DFT results

Crystal & Space group & Method & Average distance between Fe and its 2 nearest neighbours [Å] \\
\hline
Y2MnFe3Al4C2 & Fmmm & DFT-PBEsol & 1.923 \\